DFT results

* surface reaction cyclo[CH(O)CHCHCHCHCH](ads) → cyclo[CCHCH(O)CHCHCH](ads) + H(ads) on Mo(321): RPBE//rev-vdW-DF2 (remark: not checked against measurements) reaction energy relative to isolated adsorbed species, without coadsorbate interactions 0.16 eV
* CH2NCH2* dissociation to CH2NCH* and H* on the Mo/N termination of β-Mo2N(001): RPBE//rev-vdW-DF2 (remark: not checked against measurements; the program warned about an electronic state) reaction energy relative to isolated adsorbed species, without coadsorbate interactions -0.10 eV
* non-crystalline SiO2 with 4.1 surface OH groups per square nanometer, reaction Ru(C6H6)(chd) → Ru(C6H6)* + chd (Ru(C6H6)(chd) = (benzene)(1,3-cyclohexadiene)ruthenium) at a full inhibitor layer of bis(dimethylamino)dimethylsilane (bound by SiMe2(NMe2)2 + H* → SiC4H12N* + C2H7N; 2.1 per nm²), less one molecule per cell,, simulation cell cross-section 1.45 nm²: HSE06-D3(BJ)//r2SCAN+rVV10 (remark: not checked against measurements; one patch of a glass that a learned potential made; other bonds change too; the reference layer relaxed to a lower form; the slab has a lower form) overall reaction energy, separated reactants to separated products 1.45 eV
* Ru(CH3C(CH2)CH3)Cl(CO)3(ad) → RuCl(CO)3(ad) + CH3C(CH2)CH3(ad) on RuAl(100) (Al-terminated): r2SCAN+rVV10//rev-vdW-DF2 (remark: this method puts whole depositions too far uphill) reaction energy relative to isolated adsorbed species, without coadsorbate interactions -0.56 eV
* Cl-covered Ru(0001) (6.0 Cl atoms per nm² on the terrace), etch step *RuCl3 + *Cl → RuCl4(g) (the Ru is an adatom, and takes Cl from the terrace), 1.01 nm^2 surface supercell: rev-vdW-DF2//r2SCAN+rVV10 (remark: not checked against measurements) energy change of the surface reaction up to the adsorbed products, without desorption -0.41 eV
* Langmuir–Hinshelwood reaction Pt(CH3)2* + H* → Pt(CH3)* + CH4* on the Si termination of PtSi(011) (axis convention b < a < c): rev-vdW-DF2 (remark: this method puts whole depositions too far uphill; a pose with a barely broken bond is lower) reaction energy relative to isolated adsorbed species, without coadsorbate interactions 0.22 eV
* the reaction TaCl2* + H* → TaCl* + HCl* on Si-terminated TaSi2(10-12): rev-vdW-DF2 (remark: this method puts whole depositions too far uphill) reaction energy relative to isolated adsorbed species, without coadsorbate interactions 1.34 eV
* the reaction SiI3N(C(CH3)(NCH3))(CH3)* → SiI2N(C(CH3)(NCH3))(CH3)* + I* on Co/Si-terminated CoSi(100): r2SCAN+rVV10//rev-vdW-DF2 (remark: not checked against measurements; a lower, chelated state may have been missed; the slab's lower magnetic state isn't used) reaction energy relative to isolated adsorbed species, without coadsorbate interactions -1.96 eV
* CH2CH(CH2)O* + O* -> CH2CH(CH)O* + OH* on Ir (211): RPBE//rev-vdW-DF2 (remark: not checked against measurements) reaction energy relative to isolated adsorbed species, without coadsorbate interactions 0.36 eV
* the reaction CH3C(CH2)O* → CH3C(CH)O* + H* on Cu(111): r2SCAN+rVV10//rev-vdW-DF2 (remark: not checked against measurements) reaction energy relative to isolated adsorbed species, without coadsorbate interactions 0.33 eV
* surface reaction cyclo[CCCH2CCHCHCHCH](ads) → cyclo[CCCH2CCCHCHCH](ads) + H(ads) on IrAl(110) with mixed Al/Ir termination: rev-vdW-DF2 (remark: not checked against measurements) reaction energy relative to isolated adsorbed species, without coadsorbate interactions -0.51 eV
* the reaction Al(CH3)3Cl* → Al(CH3)3* + Cl* on Al-terminated γ-TiAl(110): RPBE//rev-vdW-DF2 (remark: this method puts whole depositions too far uphill) reaction energy relative to isolated adsorbed species, without coadsorbate interactions 0.05 eV